Simulation summary

Calculations on YAM (yttrium aluminum monoclinic) with r²SCAN yield a bulk over shear modulus of 1.76, a longitudinal sound speed of 7.08 km/s, a transverse sound speed of 4.02 km/s, a mean sound speed of 4.47 km/s, a Debye temperature of 559 K and a minimum lattice thermal conductivity of 1.5 W/(m K).
Calculations on PtRhZnZr (space group I-4m2) with r²SCAN yield a shear modulus of 70.4 GPa, a Young's modulus of 188 GPa, a Poisson ratio of 0.34, a density of 12 g/cm³, a hydrostatic bulk modulus of 191 GPa and a universal anisotropy index of 0.97.
With r²SCAN, we obtain for PdPt₃Ta (space group C2/c) an absorption of a small sphere in water (400 to 700 nm) of 9.4 μm²/μm³ and an absorption of a small sphere in water (700 to 1350 nm) of 4.4 μm²/μm³.
With r²SCAN, we obtain for Sr2RhF7 (space group P21/c) a gap slope with pressure of 22.3 meV/GPa, a theoretical gap slope with log volume of -1.47 eV, a theoretical least direct gap slope with log volume of -1.49 eV and a hydrostatic bulk modulus of 65.7 GPa.